Computed values

YAl3N4 [No. 8], Y-site Sc, alloy with an ordered atomic arrangement by r2SCAN → Bader charge of the Sc atom in charge state 0 1.86 e
tungstic oxide (WO3) [No. 14], W-site Sc by r2SCAN (remark: this charge state isn't settled) → Bader charge of the Sc atom in charge state +2 2.12 e, Bader charge of the Sc atom in charge state +1 2.13 e, Bader charge of the Sc atom in charge state 0 2.14 e, Bader charge of the Sc atom in charge state -3 2.16 e